DFT results

We ran r2SCAN on MoCr2Ga [P4_2/mmc, No. 131] and found that its lightness (L*) is 78, its a* coordinate in CIELAB color space is -1, its CIELAB b* is 1 and its C* is 1.
We ran r2SCAN+U on Ba2InMoO6 [I4/mmm, No. 139] and found that its mean atoms-in-molecules (AIM) basin volume for Ba is 21.9 Å^3, its mean atoms-in-molecules (AIM) basin volume for In is 11.0 Å^3, its mean atoms-in-molecules (AIM) basin volume for Mo is 9.2 Å^3 and its mean atoms-in-molecules (AIM) basin volume for O is 12.9 Å^3.
When InHfF6 [Fm-3m, No. 225] is calculated with r2SCAN, the energy above the convex hull is 166 meV/atom, the cohesive energy (E_coh) is 5.08 eV atom⁻¹, the crystal density is 4.23 g/cc and the ΔEf with SOC is -3.318 eV atom⁻¹.
When WNiP8 [P-31c, No. 163] is calculated with r2SCAN, the mean atoms-in-molecules (AIM) basin volume for W is 14.3 Å^3, the mean atoms-in-molecules (AIM) basin volume for Ni is 10.6 Å^3 and the mean atoms-in-molecules (AIM) basin volume for P is 15.3 Å^3.
When C12H11NO2S [P-1, No. 2] is calculated with r2SCAN+rVV10, the Vzz at the N nucleus is -7.61 ×10²¹ V/m², the EFG asymmetry parameter η at the N site is 0.27, the magnitude of CQ(N) is 3.76 MHz, the highest zero-field quadrupole resonance frequency of the N nuclei is 3.08 MHz, the Vzz at the S nucleus is -23.3 ×10²¹ V/m² and the EFG asymmetry parameter η at the S site is 0.82.
We ran r2SCAN on In4GaBi [Immm, No. 71] and found that its absorption cross section per unit volume of a small sphere in water from 400 to 700 nm is 6.1 μm²/μm³ and its absorption cross section per unit volume of a small sphere in water from 700 to 1350 nm is 1.7 μm²/μm³.
When SrCoZnP [P4/nmm, No. 129] is calculated with r2SCAN+rVV10, the mean atoms-in-molecules (AIM) basin volume for Sr is 19.9 Å^3, the mean atoms-in-molecules (AIM) basin volume for Co is 11.6 Å^3, the mean atoms-in-molecules (AIM) basin volume for Zn is 25.7 Å^3 and the mean atoms-in-molecules (AIM) basin volume for P is 21.7 Å^3.
When Rb4Pr3BiS8 [R-3m, No. 166] is calculated with r2SCAN+rVV10, the electron DOS mass mde is 1.1 m0, the effective DOS Nc (T = 300 K) is 2.9e+19 cm^-3, the CB1–CB2 separation is 0.00 eV, the effective mass of holes is 1.7 m0, the effective hole mass for density of states calculations is 6.9 m0 and the effective density of states in the valence band at 300 K is 4.5e+20 cm^-3.
When Sn2VBr6 [P21/c] is calculated with r2SCAN+U+rVV10, the centre of gravity of the occupied Br 4p states with respect to the top of the valence band is -2.97 eV.
We ran r2SCAN+rVV10 on InGaBi [P21/m] and found that its bismuth 6s occupation number per atom is 1.7, its occupied Bi 6s band centre relative to EF is -10.72 eV, its bismuth 6p occupation number per atom is 3.0 and its occupied Bi 6p band centre relative to EF is -2.87 eV.
We ran HSE06 on KHgAlF6 [P-31c] and found that its calculated minimum direct band gap is 5.28 eV, its calculated E_gap with SO coupling is 5.12 eV and its calculated direct band gap with SOC is 5.12 eV.
We ran r2SCAN on Pd2Cu5Au5 [C2/m, No. 12] and found that its interband part of Im ε(ω) at a photon energy of 3 eV is 8.1 and its interband part of Im ε(ω) at a photon energy of 5 eV is 4.6.
We ran r2SCAN+rVV10 on Ce2AmBi3 [P-3m1, No. 164] and found that its absorption cross section per unit volume of a small sphere in water from 400 to 700 nm is 13 μm²/μm³ and its absorption cross section per unit volume of a small sphere in water from 700 to 1350 nm is 6.2 μm²/μm³.
When GdScV2O8 [I-4m2, No. 119] is calculated with HSE06, the calculated minimum direct band gap is 4.29 eV.
We ran r2SCAN on TaPd12Ga3 [P4/mmm, No. 123] and found that its N_5d(EF) of Ta in states/(eV·Ta atom) is 0.36, its N_4d(EF) of Pd in states/(eV·Pd atom) is 0.53, its N_4s(EF) of Ga in states/(eV·Ga atom) is 0.14 and its N_4p(EF) of Ga in states/(eV·Ga atom) is 0.17.
When SrLaGaS4 [P21/m] is calculated with r2SCAN+rVV10 (remark: elastically unstable), the stiffness coefficient c44 is 19.3 GPa, the stiffness coefficient c55 is 36.6 GPa, the stiffness coefficient c66 is -3.5 GPa, the stiffness coefficient c15 is -17.6 GPa, the stiffness coefficient c25 is 1.0 GPa and the stiffness coefficient c35 is 1.5 GPa.
We ran r2SCAN on CaTa2Rh3 [P4/mmm, No. 123] and found that its Ta–Rh nearest-neighbor distance is 2.62 Å and its nearest-neighbour Ca–Ca distance is 3.16 Å.
We ran r2SCAN+rVV10 on C6H15CdN9O3 [Cc] and found that its cadmium 4d occupation number per atom is 10, its centre of gravity of the occupied Cd 4d states with respect to the top of the valence band is -6.26 eV, its carbon 2p occupation number per atom is 2.8, its centre of gravity of the occupied C 2p states with respect to the top of the valence band is -4.85 eV, its oxygen 2p occupation number per atom is 5.1 and its centre of gravity of the occupied O 2p states with respect to the top of the valence band is -4.04 eV.
We ran r2SCAN on Mg8Pt2Cu [C2/m, No. 12] and found that its energy width ΔE of the hyperbolic window is 0.00 eV and its mean imaginary part of the interband dielectric function from 800 to 2500 nm is 42.
When Cr(Se2O5)(HSeO3) [P21/c] is calculated with r2SCAN+U, the electron effective mass m* is 5.00 m0.
When NdPtSi [I4_1md, No. 109] is calculated with r2SCAN (remark: metallic, and in good metals electrons carry most of the heat), the B/G is 2.90, the longitudinal elastic wave velocity (vl) is 4.35 km/s, the transverse wave speed cT is 2.11 km/s, the Debye velocity is 2.37 km/s, the Debye temperature θD is 255 K and the minimum lattice thermal conductivity is 0.62 W/mK.
When BaCa2AgF8 [P-1, No. 2] is calculated with r2SCAN, the electron effective mass m* is 20.00 m0.
When GaNb3O9 [Pmc21] is calculated with r2SCAN, the mean net atomic charge of Ga from Bader analysis is 1.98 e, the mean net atomic charge of Nb from Bader analysis is 2.87 e and the mean net atomic charge of O from Bader analysis is -1.18 e.
When Th3In5 [Cmcm, No. 63] is calculated with r2SCAN, the absorption cross section per unit volume of a small sphere in water from 400 to 700 nm is 15 μm²/μm³ and the absorption cross section per unit volume of a small sphere in water from 700 to 1350 nm is 4.3 μm²/μm³.
When FeAuAl2 [P4/mmm] is calculated with r2SCAN, the N_3d(EF) of Fe in states/(eV·Fe atom) is 0.94, the N_5d(EF) of Au in states/(eV·Au atom) is 0.047 and the N_3p(EF) of Al in states/(eV·Al atom) is 0.18.
We ran r2SCAN on PtAlSi [F-43m] and found that its unscreened free-carrier plasma energy ħω_p is 7.27 eV, its ħω of the lowest plasmon is 2.33 eV, its width of the transparency window above the plasmon is 0.00 eV, its plasmonic quality factor −ε1/ε2 at 633 nm is 2.5, its fraction of incident sunlight absorbed by an opaque specimen is 31 % and its daylight transmission at 10 nm thickness is 75 %.
We ran r2SCAN on Pd7Ge [Fm-3m, No. 225] and found that its R(450 nm) is 55 %, its R(550 nm) is 67 %, its R(633 nm) is 70 % and its R(650 nm) is 70 %.
When GeVO(PO4) [P-1, No. 2] is calculated with r2SCAN+U, the rigidity modulus is 45.5 GPa, the elastic modulus (E) is 101 GPa, the Poisson's ratio is 0.11, the crystal density is 3.90 g/cc, the modulus of hydrostatic compression is 37.6 GPa and the universal anisotropic index is 1.2.
When FeNi5 [Amm2, No. 38] is calculated with r2SCAN with spin–orbit coupling, the MCA constant is 0.15 MJ/m³, the MAE is 0.0099 meV per magnetic atom, the magnetic anisotropy field HK is 0.32 T, the dimensionless magnetic hardness (κ) is 0.37, the upper bound on (BH)_max is 213 kJ/m³ and the spin magnetization is 1.15 T.
We ran r2SCAN on ordered W0.375Mo0.625 [Amm2, No. 38] and found that its N_5d(EF) of W in states/(eV·W atom) is 0.33 and its N_4d(EF) of Mo in states/(eV·Mo atom) is 0.42.
When RaRhF5 [Immm, No. 71] is calculated with r2SCAN, the mh* (∥ a) is 6.2 m0, the hole effective mass along the b axis is 14 m0 and the hole mass parallel to the c-axis is 20 m0.
We ran r2SCAN with spin–orbit coupling on Rb4BeH6 [Cm, No. 8] and found that its r2SCAN gap with SOC is 3.62 eV.